Y2ZrO5 [C2/c], neutral interstitial yttrium, supercell of 32 atoms; DFT-r2SCAN; computed widest gap near the Fermi level: 3.543 eV; computed gap between filled and empty levels: 0.337 eV
RuAl2 [I4/mmm], cadmium-on-ruthenium substitution, sublattice concentration 1/16; PET-OMAD-S (machine-learned potential); substitution energy: 3.31 eV
La2Au3AgSi4 [P-4m2], palladium-on-gold substitution (5-fold site), sublattice concentration 1/12; PET-MAD-S 1.6 (machine-learned potential); substitution energy: -0.89 eV
A15 Nb3In, hafnium-on-indium substitution, sublattice concentration 1/8; mBEEF; density of states within about 0.4 eV of the Fermi level: 1.150 states/eV per atom
PtTeSe4 [P-1], sheet, 1 layer; TM (remark: doubtful); mean electron effective mass: 0.56 electron masses
rhombohedral KNbO3, indium-on-niobium substitution, sublattice concentration 1/7; WC (remark: doubtful); net spin moment of the cell: 1.938 μB
BaSr2CaSb2O [I4mm], (100) surface, 12.3 Å film; MACE-MPA-0 (machine-learned potential); surface energy: 0.54 J/m²
Mg2HfZn3, film with its surfaces parallel to the (101) planes, film thickness ~12 Å, {310}-oriented with respect to the parent cubic axes, Ca in place of the outermost Mg; DFT-PBEsol; mean distance to the nearest neighbour: 2.817 Å; height between the outermost atoms: 11.70 Å; distance from a replaced site to the nearest atom of the rest of the film: 3.038 Å
NaAgCd2In2S6 [Pm]; DFT-r2SCAN; formation energy: -0.79 eV per atom
BaPdGe2 [R-3m], (11-20) surface, 12.8 Å film; HSE12s; work function: 3.36 eV
MgLa2MoO6 [C2/m], gold-on-magnesium substitution, sublattice concentration 1/4; HSEsol; density of states within about 0.4 eV of the Fermi level: 0.071 states/eV per atom; spin polarisation near the Fermi level: 100 %; net spin moment of the cell: 7 μB; largest spin moment on one atom: 1.091 μB
ordered RbMg0.5Cd0.5F3 [Fm-3m]; BLYP+D3(BJ) (remark: doubtful); hole mass (harmonic mean over directions): 2.628 m_e